Calculated properties

Formula & System & Functional & Remark & Core-level Ru 3d5/2 binding energy (from the Fermi level, calibrated to one measured line) [eV] & Core-level Ru 3d5/2 binding-energy shift (relative to the substrate's own line) [eV] & Initial-state part of the Ru 3d5/2 shift (relative to the substrate's own line) [eV] & Final-state (screening) part of the Ru 3d5/2 shift (relative to the substrate's own line) [eV] \\
\hline
bare Ru(0001) & surface Ru atom (bonded to 9 Ru, and to O of the adsorbate; 0.1 Å above the adsorbate-free surface's top heavy atom; one of 3 alike) beside intact adsorbed RuO4, coverage 0.99 per nm² & r2SCAN ΔSCF on r2SCAN+rVV10 geometries & its lab check passed, but had no case like this; partly dissociated, with a bond stretched by over 18%; at best metastable, as a reacted form is lower & 279.94 & -0.05 & 0.01 & -0.06 \\